{"formula": "amorphous In-Ga-Zn oxide (In:Ga:Zn = 3:1:1)", "case": "In atom (bonded to 6 O at 2.08 to 2.27 Å), defect-free, quenched sample 1", "xc": "r2SCAN with semicore states", "remark": "such values missed their lab check, which had only other elements; a learned potential made the glass", "QCC C_Q for In-115 [MHz]": 109}
{"formula": "a-Si3N4 surface bearing 4.3 NH2 groups and 4.3 NH groups per nm²", "case": "MoCl5 adsorbed on a full inhibitor layer of butanoic acid (bound by nPrCOOH + NH2* → C4H7O2* + NH3; 4.3 per nm²), less one molecule per cell,, slab cell with a surface area of 1.16 nm²", "xc": "transition-state theory on r2SCAN+rVV10", "remark": "not checked against measurements; one patch of a glass that a learned potential made; the slab has a lower form; with estimated vibrations", "Arrhenius activation energy for molecular desorption (400 °C) [eV]": 0.96, "log10 of the prefactor of molecular desorption in s⁻¹ at 400 °C": 19.1, "log10 of the rate constant for non-dissociative desorption in s⁻¹ at 250 °C": 9.8, "log10 of the rate constant for non-dissociative desorption in s⁻¹ at 400 °C": 11.9, "log10 of the rate constant for non-dissociative desorption in s⁻¹ at 550 °C": 13.2}
{"formula": "β-gallium sesquioxide", "case": "Li-on-Ga substitution next to a Li-on-Ga substitution (Li_Ga–Li_Ga), ground-state configuration in each charge state", "xc": "DD-r2SCAN", "remark": "the pair may not be bound; its two charges lie on unlike sites or axes; not checked against measurements", "transition level (3-/1-) above E_v [eV]": 2.69, "linear pressure coefficient of ε(-1/-3) − E_VBM [meV/GPa]": -3, "rate of change with pressure of E_C − E_T for the (-1/-3) level [meV/GPa]": 48}
{"formula": "one Fe atom on free-standing pristine monolayer 1T-TiS2", "xc": "r2SCAN+rVV10", "remark": "this method missed its lab check", "E_sheet + E_free atom − E_sheet+atom at the most stable site [eV]": 4.26, "transition-state energy for penetration relative to the free atom [eV]": -2.33, "most favourable site energy per Fe atom relative to bulk Fe [eV]": 0.62, "energy of the penetration transition state referenced to bulk Fe [eV]": 2.56}
{"formula": "amorphous SiO2 with 4.1×10¹⁴ OH/cm²", "case": "reaction [C2F3O2]* + Hf(NMe2)4 → NMe2* + [C2F3O2]Hf(NMe2)3 (Hf(NMe2)4 = tetrakis(dimethylamido)hafnium) at a full inhibitor layer of CF3COOH (bound by CF3COOH + OH* → C2O2F3* + H2O; 3.4 per nm²), less one molecule per cell,, slab cell with a surface area of 1.45 nm²", "xc": "rev-vdW-DF2//r2SCAN+rVV10", "remark": "not checked against measurements; one patch of a glass that a learned potential made; the separated products may be too high; the slab has a lower form", "reaction energy to the fully separated products, referenced to the separated reactants [eV]": -0.83}
{"formula": "GaN(10-10) slab, initially bare, with F surface coverage of 6.1 atoms per square nanometre", "case": "A = 0.99 nm² per surface cell", "xc": "HSE06//r2SCAN+rVV10", "remark": "a rebuilt layer, which a real surface needn't reach", "HOMO level of the slab's upper half relative to vacuum [eV]": -7.96, "conduction band edge of the slab's upper half on the absolute (vacuum) scale [eV]": -4.70}
{"formula": "ordered Ga0.125Al0.875N", "sg": "Cm, no. 8", "case": "C-on-Al substitution (C_Al), chemically ordered alloy, 4b site, 4 N neighbors, mean bond length 1.89 Å", "xc": "HSE06", "remark": "this method missed its lab check", "highest thermodynamically stable charge state [e]": 1, "lowest stable net charge [e]": -1}
{"formula": "the gas-phase dissociation SiEt(OMe)3⁺ → SiEt(OMe)2 + OCH3⁺ (rearranged)", "xc": "ωB97M-V//ωB97X-D3(BJ)", "remark": "not checked against measurements", "ΔE_diss(0 K) [eV]": 3.49}
{"formula": "1,3-dimethylimidazol-2-ylidene adsorbed on bare Ru(0001)", "case": "associative (non-dissociative) adsorption at 0.99 nm⁻²", "xc": "rev-vdW-DF2", "remark": "the same calculation in r2SCAN+rVV10 missed its lab check", "adsorption energy, defined as E(adsorbate/surface) − E(surface) − E(free adsorbate) [eV]": -2.78}
{"formula": "the reaction SiH2SiH2* → 2 SiH2* on Si-terminated Mo3Si(110)", "xc": "RPBE//rev-vdW-DF2", "remark": "a lower path, on which other bonds change too, may exist", "activation barrier relative to the adsorbed reactant [eV]": 0.78}
{"formula": "one Re atom on free-standing monolayer 1H-TaS2 with one Ta vacancy", "xc": "r2SCAN+rVV10 on rev-vdW-DF2 geometries", "remark": "this method missed its lab check; the top is a crossing of two electronic states; noisy, as this method makes the sheet falsely magnetic", "energy of the penetration transition state referenced to the adatom on the pristine sheet [eV]": -1.27}
{"formula": "elemental silicon", "sg": "Fd-3m, no. 227", "case": "(100) cleavage with Ge replacing Si atoms at the fracture plane, 1.69 Ge atoms/nm² (1 per 4 primitive surface cells), charge-neutral supercell, cleaved between atomic layers 1.36 Å apart", "xc": "r2SCAN", "unrelaxed separation energy at an opening displacement of 2.2 Å [J/m^2]": 4.269, "unrelaxed cleavage energy at full separation [J/m^2]": 4.717}